GGA-PBEsol gives In5N2Sb3 (R3m) a ρ of 6.221 g/cm3, an average nearest-neighbour interatomic distance of 2.458 Å, a lattice parameter a of 4.104 Å, a lattice constant c of 53.11 Å and an average N-site bond length (4 nearest neighbors) of 2.344 Å.
GGA-PBEsol gives As2CoNiO6 (P4mm) a ρ of 5.733 g/cm3, an average nearest-neighbour interatomic distance of 1.890 Å, a lattice parameter a of 3.541 Å, a lattice constant c of 8.395 Å and a mean radius of the first coordination shell around the arsenic site of 2.269 Å.
GGA-PBEsol predicts that cubic silver oxide (Pn-3m) has a ρ of 7.337 g/cm3, an average nearest-neighbour interatomic distance of 2.042 Å, a lattice parameter a of 4.716 Å and an average Ag-site bond length (2 nearest neighbors) of 2.042 Å. As measured, it has a density of 7.2 g/cm³ (cubic, 298 K) and a = 4.74 Å (C3 (cuprite type), diffraction).
GGA-PBE predicts that V6SnSb (Pm-3) (under biaxial strain of -1% in the (110) plane) has a ρ of 7.559 g/cm3, an average nearest-neighbour interatomic distance of 2.503 Å, a d_min(V–first shell) of 2.404 Å, a largest V–ligand distance in the first coordination shell of 3.068 Å and a strain perpendicular to the (110) plane of 1.050 %.
r²SCAN gives GaAl6SbAs6 (Cm) a ρ of 4.013 g/cm3, an average nearest-neighbour interatomic distance of 2.470 Å, a lattice parameter a of 13.47 Å, a lattice parameter b of 4.065 Å, a lattice constant c of 12.19 Å and a conventional unit cell angle β of 95.73 deg.
r2SCAN+D3(BJ) gives OsO4 (C2/c) a ρ of 5.585 g/cm3, a lattice parameter a of 9.237 Å, a lattice parameter b of 4.365 Å, a lattice constant c of 8.387 Å and a conventional unit cell angle β of 116.6 deg. Measurements on it find a density of 5.1 g/cm³ (monoclinic, calculated from X-ray cell, X-ray diffraction).
GGA-PBEsol gives Sb2GaN3 (P3m1) a ρ of 5.868 g/cm3, an average nearest-neighbour interatomic distance of 2.063 Å, a lattice parameter a of 3.237 Å, a lattice constant c of 22.16 Å and an average Sb-site bond length (4 nearest neighbors) of 2.409 Å.
GGA-PBEsol gives Pd2GeSi2 (I4/mmm) a ρ of 7.084 g/cm3, an average nearest-neighbour interatomic distance of 2.489 Å, a lattice parameter a of 3.958 Å, a lattice constant c of 10.23 Å and an average Pd-site bond length (4 nearest neighbors) of 2.434 Å.
GGA-PBE predicts that fluorite-type copper dialuminide (Fm-3m) has a ρ of 4.029 g/cm3, an average nearest-neighbour interatomic distance of 2.506 Å, a lattice parameter a of 5.786 Å and an average Cu-site bond length (8 nearest neighbors) of 2.506 Å. As measured, CuAl2 (C16, I4/mcm) has a density of 4.357 g/cm³.
r²SCAN gives SiGe5Sb8 (Pm) a ρ of 4.815 g/cm3, an average nearest-neighbour interatomic distance of 2.679 Å, a lattice parameter a of 11.04 Å, a lattice parameter b of 4.405 Å, a lattice constant c of 11.13 Å and a conventional unit cell angle β of 119.6 deg.
GGA-PBEsol predicts that HgTe (F-43m) (+0.8% uniaxial strain along [001]) has a ρ of 7.862 g/cm3, an average nearest-neighbour interatomic distance of 2.824 Å, a d_min(Hg–first shell) of 2.824 Å, a largest Hg–ligand distance in the first coordination shell of 2.824 Å and an avg. transverse strain εT of -0.335 %. As measured, unstrained HgTe (coloradoite, F-43m) has a density of 8.07 g/cm³ (natural mineral).
r²SCAN predicts that c-silicon has a ρ of 2.318 g/cm3, an average nearest-neighbour interatomic distance of 2.355 Å, a lattice parameter a of 5.440 Å and an average Si-site bond length (4 nearest neighbors) of 2.355 Å. Experimentally, it has a density of 2.32 g/cm³ (diamond, 295 K) and a = 5.43 Å (face-centred cubic).
GGA-PBEsol gives Cr2CN (R-3m) (collinear AFM, moments changing sign from one (11-20) plane to the next) a ρ of 6.480 g/cm3 and an average nearest-neighbour interatomic distance of 1.996 Å.
GGA-PBE predicts that scandium niobate (P2_1/c) has a ρ of 5.024 g/cm3, an average nearest-neighbour interatomic distance of 1.997 Å, a lattice parameter a of 5.142 Å, a lattice parameter b of 5.054 Å, a lattice constant c of 5.159 Å and a conventional unit cell angle β of 95.67 deg.
GGA-PBE predicts that Co2AlNi (P-6m2) has a ρ of 7.251 g/cm3, an average nearest-neighbour interatomic distance of 2.479 Å, a lattice parameter a of 2.604 Å, a lattice constant c of 7.939 Å and an average Al-site bond length (12 nearest neighbors) of 2.558 Å.
GGA-PBEsol predicts that CaSc2ZrO6 (P21/c) has a ρ of 4.188 g/cm3, an average nearest-neighbour interatomic distance of 2.056 Å, a lattice parameter a of 8.888 Å, a lattice parameter b of 5.141 Å, a lattice constant c of 5.507 Å and a conventional unit cell angle β of 91.69 deg.
r²SCAN predicts that lead bromide (P4_2/mnm) has a ρ of 5.263 g/cm3, an average nearest-neighbour interatomic distance of 3.030 Å, a lattice parameter a of 7.116 Å, a lattice constant c of 4.574 Å and an average Pb-site bond length (6 nearest neighbors) of 3.036 Å. As measured, PbBr2 (Pnma) has a density of 6.66 g/cm³ (298 K).
GGA-PBE gives Sn2Hg2Se3Te (Pmmm) a ρ of 7.631 g/cm3, an average nearest-neighbour interatomic distance of 2.945 Å, a lattice parameter a of 4.271 Å, a lattice parameter b of 5.922 Å, a lattice constant c of 8.630 Å and an average Hg-site bond length (6 nearest neighbors) of 3.012 Å.
GGA-PBE gives NdLaCrGa6 (F-43m) a ρ of 6.892 g/cm3, an average nearest-neighbour interatomic distance of 2.685 Å, a lattice parameter a of 8.988 Å and an average Nd-site bond length (12 nearest neighbors) of 3.191 Å.
GGA-PBE gives Zn3Cd3STe5 (Pmmm) a ρ of 6.594 g/cm3, an average nearest-neighbour interatomic distance of 2.858 Å, a lattice parameter a of 4.039 Å, a lattice parameter b of 5.957 Å, a lattice constant c of 12.60 Å and an average Zn-site bond length (6 nearest neighbors) of 2.936 Å.
GGA-PBE predicts that Cr2PBi (P-6m2) has a ρ of 7.784 g/cm3, an average nearest-neighbour interatomic distance of 2.549 Å, a lattice parameter a of 3.452 Å, a lattice constant c of 7.109 Å and an average Bi-site bond length (6 nearest neighbors) of 2.971 Å.
GGA-PBEsol gives CoNi3Si8 (Pm-3m) (under biaxial strain of -0.75% in the (001) plane) a ρ of 5.002 g/cm3, an average nearest-neighbour interatomic distance of 2.303 Å, a d_min(Ni–first shell) of 2.319 Å, a largest Ni–ligand distance in the first coordination shell of 2.320 Å and a strain perpendicular to the (001) plane of 0.848 %.
GGA-PBEsol predicts that molybdenum ditelluride (Pnnm) has a ρ of 8.413 g/cm3, an average nearest-neighbour interatomic distance of 2.657 Å, a lattice parameter a of 5.968 Å, a lattice parameter b of 6.758 Å, a lattice constant c of 3.437 Å and an average Mo-site bond length (6 nearest neighbors) of 2.684 Å. In experiments on MoTe2 (hexagonal, P63/mmc), the density is 7.7 g/cm³ (298 K).
GGA-PBEsol gives GaB2N2Sb (P3m1) a ρ of 5.727 g/cm3, an average nearest-neighbour interatomic distance of 1.814 Å, a lattice parameter a of 3.173 Å, a lattice constant c of 8.019 Å and an average Sb-site bond length (4 nearest neighbors) of 2.201 Å.